| formula | space group | case | theory | remark | result |
|---|---|---|---|---|---|
| SnZnSe2 | I-42d | - | PBEsol | doubtful: the cell is unstable against strain in DFT | elastic stiffness coefficient c11 107.3 GPa; elastic stiffness coefficient c12 68.03 GPa; elastic stiffness coefficient c13 33.19 GPa; elastic stiffness coefficient c33 27.25 GPa; elastic stiffness coefficient c44 7.83 GPa |
| WRu | Pm-3m | lattice parameters set to TiRu values | PET-OMat-S (machine-learned potential) | - | elastic stiffness coefficient c11 56.84 GPa; elastic stiffness coefficient c12 462.3 GPa; elastic stiffness coefficient c44 78.81 GPa |